Calculated properties

We ran r²SCAN, with a core hole on γ-iron(II) orthosilicate (Fd3̄m) and found that its average O 1s core-electron binding energy (CEBE) in the core-hole approach is 531.36 eV and its range of O 1s core-level binding energies across sites is 0.21 eV.

When GaTa₃O₉ (Pmc2₁) (element: O) is calculated with r²SCAN, with a core hole, the average O 1s core-electron binding energy (CEBE) in the core-hole approach is 528.20 eV and the range of O 1s core-level binding energies across sites is 1.54 eV.

When GaNb3O9 (Pmc21) (element: O) is calculated with r²SCAN, with a core hole, the average O 1s core-electron binding energy (CEBE) in the core-hole approach is 527.87 eV and the range of O 1s core-level binding energies across sites is 0.90 eV.

We ran r²SCAN, with a core hole on MgMo₂O₄ (Fd3̄m) and found that its average O 1s core-electron binding energy (CEBE) in the core-hole approach is 530.92 eV and its range of O 1s core-level binding energies across sites is 0.00 eV.